First-principles data

* IrZnF$_6$ (space group R$\bar{3}$): r2SCAN+D3(BJ) heat of formation -2.00 eV/atom
* magnesium pyrovanadate (space group C2/m): DFT-HSE06 heat of formation -2.67 eV/atom [experiment: Mg2V2O7 (phase not stated): formation enthalpy = -2842.2 kJ/mol, or -2.6779 eV/atom (298 K)]
* RbZn2I5 (space group C2): SevenNet-l3i5 (machine-learned potential) heat of formation -0.95 eV/atom
* Nb3VCo2Si4 (space group C2): N12 heat of formation -0.85 eV/atom